Calculated properties

Formula; Symmetry; Case; Theory; Ionization energy [eV]
rhombohedral FLaO(0001); No. 166; 13.4-Å-thick slab; r2SCAN+rVV10; 5.8